Calculated properties

Formula; Symmetry; Case; Theory; Remark; Result; experiment
LaYGa2Al2; P-3m1, no. 164; -; MS2; doubtful: it includes the strain energy of another functional's geometry; formation energy from the elements -0.61 eV per atom; -
TiRuAl2; F-43m, no. 216; +2.4% biaxial strain parallel to (001), zero out-of-plane strain; TASK; -; theoretical minimum direct band gap 0.764 eV; -
CsC2O2; C2/m, no. 12; -; DFT-PBEsol; -; V/N 18.6 Å³ per atom; -
Ba2YZrO6; C2/m, no. 12; ε_biax = +1.2% in the (001) plane; DFT-r2SCAN; -; "longest Zr–X distance (X = first-shell neighbor) 2.104 Å; lattice strain perpendicular to the (001) planes -1.014 %"; -
copper disulfide; Pnnm, no. 58; -; DFT-r2SCAN; -; theoretical VBM–CBM gap 0.00 eV; CuS2 (pyrite, Pa-3): band gap 0 eV (a metal, no gap)
TaZnAl2; I-4m2; -; LDA+SOC; -; "near-Fermi-level density of states (DOS, window half-width ≈ 0.2 eV) 0.338 states/eV per atom; Fermi velocity averaged over the Fermi surface 5.361 10⁵ m/s"; -
YBS3; C2/m, no. 12; -; DFT-PBEsol; -; static dielectric constant ε0 14.1; -
GaBrI2; P-1, no. 2; P = 8 GPa; DFT (LDA); without LO-TO splitting; top zone-centre optical mode 286 cm^-1; -
W2VSi6; C222, no. 21; -; DFT-PBEsol; -; bulk elastic modulus 219 GPa; -
ordered HgSn0.5Si0.5As2; I-4, no. 82; ε_biax = -1% in the (001) plane; WC; -; theoretical VBM–CBM gap 0.00 eV; -
W3VCN; Imm2; +1.5% biaxial strain in the (010) plane; PET-MAD-S 1.6 (machine-learned potential); without LO-TO splitting; top zone-centre optical mode 695 cm^-1; -
KAg2AsCl6; R-3, no. 148; -; DFT-r2SCAN; -; "ρ 3.133 g/cc; average distance from each atom to its closest neighbor 2.617 Å; lattice constant a 6.759 Å; c-axis lattice parameter 21.80 Å; mean As-site bond distance (CN = 6) 2.517 Å"; -
LaIrGe3; I4mm, no. 107; -; N12; without LO-TO splitting; top zone-centre optical mode 265 cm^-1; -
Sc3VO4Br4; Fmm2; at 6 GPa; vdW-DF; -; maximum site-projected spin moment 1.851 μB; -
CsKAuBi; Ama2; -; DFT-r2SCAN; -; "lattice constant a 7.238 Å; unit-cell parameter b 7.890 Å; c-axis lattice parameter 11.38 Å; ρ 5.907 g/cc; average distance from each atom to its closest neighbor 3.157 Å"; -
Na2Li; Cmcm; -; PET-OMAD-S (machine-learned potential); -; ΔE_mix vs. P63/mmc Na and P63/mmc Li 32.93 meV/atom; -